At the r²SCAN level, fluorite-type PtSn₂ (at 300 K) shows a third-order force as a percentage of the second-order force for classical thermal displacements of 21, a Γ_4ph as a percentage of Γ_total for heat-carrying phonons of 8 and a coherence contribution to lattice thermal conductivity in percent of 4.
According to r2SCAN+U, Sc₂CrVO₆ (R3, #146) has a vibrational Helmholtz energy A_vib at 50 K of 71 meV atom⁻¹, a vibrational Helmholtz energy A_vib at 100 K of 70 meV atom⁻¹, a vibrational Helmholtz energy A_vib at 200 K of 65 meV atom⁻¹, a vibrational Helmholtz energy A_vib at 298 K of 52 meV atom⁻¹, a vibrational Helmholtz energy A_vib at 600 K of -22 meV atom⁻¹ and a vibrational Helmholtz energy A_vib at 1000 K of -175 meV atom⁻¹.
At the r²SCAN level, CsAgAlF₆ (Pnma, #62) (remark: has imaginary modes; without LO-TO splitting) shows a highest-frequency Γ mode without LO–TO splitting of 660 cm^-1.
According to r²SCAN, CsBePO4 (Pnma) has a distance to the convex hull of 0.0 meV atom⁻¹, an atomization energy per atom of 5.44 eV per atom and a density ρ of 3.96 g cm⁻³.
According to r2SCAN + spin-orbit coupling, LaPdScSe₃ (P2₁/m, #11) (remark: The undoped crystal's own electrons and holes change the coefficient by 10 μV/K or more up to 10²⁰ per cm³ at 300 K, up to 10²⁰ at 600 K and up to 10²⁰ at 900 K, and the second set's often at heavier doping and lower temperature too. Those values, of which some even have their sign reversed, hang on the overlap, and on giving electrons and holes the same relaxation time. r2SCAN can close a real gap. HSE06 gives these bands a gap of 0.21 eV) has an intrinsic σ/τ at 300 K of 3.1 ×10¹⁸ per Ω m s, an intrinsic σ/τ at 600 K of 5.4 ×10¹⁸ per Ω m s and an intrinsic σ/τ at 900 K of 8.0 ×10¹⁸ per Ω m s.
According to r²SCAN, L12 ZrPt3 (Pm-3m) has a high-energy cut-off of the phonon spectrum of 27 meV.
At the r2SCAN+rVV10 and r2SCAN level, Ag2GeTe2Se (Cmc21) shows a maximum TSM electromechanical coupling k² of 0.3 %, a maximum effective transverse piezoelectric stress constant of a clamped thin film of 0.12 C m⁻² and a highest piezoelectric harvester figure of merit of 0.1 GPa.
According to r2SCAN+rVV10, Rb₃FeS₃ (P2₁/c, #14) has a Fe–S nearest-neighbor distance of 2.25 Å and a Rb–S nearest-neighbor distance of 3.18 Å.
According to r²SCAN, Y₆MoO₁₂ (R3̄, #148) has an upper limit of the phonon spectrum of 763 cm^-1, a centroid of the phonon DOS of 334 cm^-1, an equivalent Debye temperature for the first phonon frequency moment of 641 K, a max. phononic bandgap width of 61 cm^-1, a ZPE of 62.2 meV atom⁻¹ and a specific isochoric heat capacity cv at T = 298 K of 0.455 J/g·K.
At the HSE06 + spin-orbit coupling level, p-type conduction in Ca₄Al₂Si₂O₁₁ (C2, #5) shows a Seebeck coefficient at 600 K and a carrier concentration of 1e+18 cm⁻³ of 830 μV/K, a Seebeck coefficient at 600 K and a carrier concentration of 1e+19 cm⁻³ of 631 μV/K, a Seebeck coefficient at 600 K and a carrier concentration of 1e+20 cm⁻³ of 433 μV/K and a Seebeck coefficient at 600 K and a carrier concentration of 1e+21 cm⁻³ of 231 μV/K.
According to r2SCAN + spin-orbit coupling, Zn₂SnGeAs₄ (I4̄, #82) (remark: The undoped crystal's own electrons and holes change the coefficient by 10 μV/K or more up to 10¹⁸ per cm³ at 600 K and up to 10¹⁹ at 900 K, and the second set's often at heavier doping and lower temperature too. Those values, of which some even have their sign reversed, hang on the gap, and on giving electrons and holes the same relaxation time. r2SCAN usually makes a gap too narrow. HSE06 gives these bands a gap of 0.82 eV) has a thermopower S (undoped, T = 300 K) of -502 μV/K, a thermopower S (undoped, T = 600 K) of -241 μV/K and a thermopower S (undoped, T = 900 K) of -164 μV/K.
At the PBEsol level, MnPd₄Au₃ (I4/mmm, #139) shows a Drude plasma energy ħω_p in the majority-spin channel of 4.5 eV, a majority-spin electronic density of states N_↑(EF) of 0.21 per eV per atom, a λ (majority spin) of 0.11, a spin-resolved λtr for the majority channel of 0.10, a plasma frequency of the minority-spin carriers of 2.8 eV and a density of states at the Fermi energy in the minority spin channel of 0.19 per eV per atom.
At the r²SCAN level, VCr₂Ga (Ama2, #40) (at 300 K) shows a median mean free path of heat-carrying phonons of 28 nm, a median vg (heat carriers) of 2.8 km s⁻¹ and a median τph (heat carriers) of 12 ps.
According to r²SCAN, dipotassium tetrabromopalladate (P4/mmm, #123) has a temperature derivative of the conduction band minimum energy at 300 K without thermal expansion of -0.55 meV/K, a conduction band edge shift due to zero-point motion in a fixed cell of -84 meV and a fixed-lattice ΔE_CBM(300 K) of -206 meV.
According to r²SCAN, Sr2MgPtO6 (R-3) has an rms vibrational amplitude of strontium in the c direction at 298 K of 0.091 Å, a r.m.s. amplitude of thermal vibration of Sr transverse to the c-axis at T = 298 K of 0.091 Å, an rms vibrational amplitude of magnesium in the c direction at 298 K of 0.069 Å, a r.m.s. amplitude of thermal vibration of Mg transverse to the c-axis at T = 298 K of 0.072 Å, an rms vibrational amplitude of platinum in the c direction at 298 K of 0.055 Å and a r.m.s. amplitude of thermal vibration of Pt transverse to the c-axis at T = 298 K of 0.057 Å.
At the r2SCAN+U level, cobaltous carbonate (Pnma, #62) shows an rms displacement of O along the a axis at 298 K of 0.097 Å, a b-axis RMS displacement of O at 298 K of 0.081 Å and an rms vibrational amplitude of oxygen in the c direction at 298 K of 0.086 Å.